Computed values

antipolar orthorhombic (Pbca) Hf0.5Zr0.5O2 with Gd on 12.5% of the cation sites, Ge on 6.25% of the cation sites and compensating vacancies on 3.12% of the O sites, stress-free, one quasi-random Hf13Zr13Gd4Ge2O62 cell / r2SCAN+rVV10 (remark: not checked against measurements) / shortest edge of the pseudocubic cell: 5.052 Å / middle edge of the pseudocubic cell: 5.119 Å / longest edge of the pseudocubic cell: 5.249 Å
gas-phase reaction GeH3F → GeH3 + F / r2SCAN-D4//PBE0-D3(BJ) / bond dissociation enthalpy at 298 K: 513.7 kJ/mol
C at the Σ5 (001) twist grain boundary in fcc Cu, interstitial, 1.56 solute atoms per nm² / PBEsol + Landauer transport (remark: the same calculation in r2SCAN missed its lab check on pure metals' clean boundaries; the solute changed the boundary's structure; may not be converged) / specific resistance added to the clean boundary's: 0.083 fΩ m² / specific resistance: 0.244 fΩ m² / mean electron reflection probability: 21.3 % / Landauer conductance per area: 0.8741 ×10¹⁵ S/m²
pair of neutral Si and Re atoms in vacuum, lowest-energy state found, zero impact parameter, as a function of c.m. collision energy / scalar-relativistic Hartree-Fock (remark: not checked against measurements) / distance of closest approach (at 1000 eV): 0.565 Å / distance of closest approach (at 3000 eV): 0.3959 Å